Q: What does PET-OMAD-S (machine-learned potential) give for Mo2OsTe4 [P-1]?
A: The average volume per atom is 24.6 A^3/atom.

Task: estimate the PBEsol result for Cu2NiAg3Al2 [Pm].
Answer: average volume per atom 14.0 A^3/atom

Q: What does PBEsol give for Al12V [Im-3]?
A: The average volume per atom is 16.3 A^3/atom.

Q: What does LDA give for SnBa6GeO2 [Fm-3m]?
A: The average volume per atom is 29.6 A^3/atom.

Q: What does r2SCAN0 give for Ca2LaInSe2S2 [P2/m]?
A: The average volume per atom is 27.1 A^3/atom.

Task: estimate the PET-OMAD-S (machine-learned potential) result for Ga2Pd2ScY [P-3m1].
Answer: average volume per atom 18.1 A^3/atom

Q: What does PBEsol give for MgCu3O4 [Pm-3m]?
A: The average volume per atom is 9.1 A^3/atom.

Task: estimate the PET-OMat-S+D3(BJ) (machine-learned potential) result for TiHf3S8 [R-3m].
Answer: average volume per atom 21.3 A^3/atom